Simulation summary

compound & space group & system & method & remark & ionization potential (IP) [eV] & observed \\
\hline
Bi2Sb2Se3S3 & - & 2D sheet & HSE06@PBE & - & 6.09 & - \\
wurtzite SiGe & - & (11-20) slab, 7.9 Å thick hydrogen-passivated film & MS2 & - & 5.04 & - \\
W2S3Se & Pm & sheet, 3 layers & DFT (LDA) & doubtful & 5.48 & - \\
Ca2Si & Fm-3m & (111) slab, d_slab = 8.3 Å & DFT (r2SCAN) & - & 2.89 & - \\
trigonal LiNbO3 & - & (11-20) slab, d_slab = 7.7 Å & DFT (PBEsol) & - & 7.19 & - \\
anatase TiO2 & - & (110) slab, d_slab = 4.0 Å & r²SCAN+rVV10 & - & 6.28 & TiO2 (anatase, I41/amd): ionisation energy = 7.3 eV (valence band maximum relative to vacuum) \\
AlYO3 & P3m1 & (11-20) surface, 5.0 Å film & DFT (LDA) & - & 6.38 & - \\
WRe2S3Se3 & - & 2D sheet & hybrid DFT (HSE06) & doubtful & 5.06 & - \\
rock-salt PbTe & - & (110) slab, d_slab = 4.6 Å & DFT (PBEsol) & - & 4.69 & PbTe (Fm-3m): ionisation energy = 5 eV (photoemission threshold) \\
Ge2Si & Pmn21 & (100) surface, 3.9 Å film, hydrogen-capped & DFT (LDA) & - & 5.08 & - \\
Sn2SSe & Amm2 & sheet, 1 layer & DFT (LDA) & doubtful & 4.64 & - \\
In2O3 & P3121 & (0001) surface, 9.8 Å film & AM05 & - & 6.72 & In2O3 (Ia-3): ionisation energy = 8.15 eV \\
PbGe3Se4 & - & 2D sheet & DFT (PBE) & doubtful & 4.80 & - \\
AlN & - & (10-10) slab, d_slab = 13.5 Å & DFT (PBE) & - & 5.63 & AlN (P63mc): ionisation energy = 9.5 eV (air-exposed epitaxial film, unchanged after sputter and anneal, synchrotron ARUPS) \\
GeSi2 & C2/m & (100) slab, 11.8 Å thick hydrogen-passivated film & DFT (PBE) & - & 4.59 & - \\
In4GaP5 & R3m & (11-20) slab, d_slab = 6.2 Å & DFT (PBE) & - & 5.27 & - \\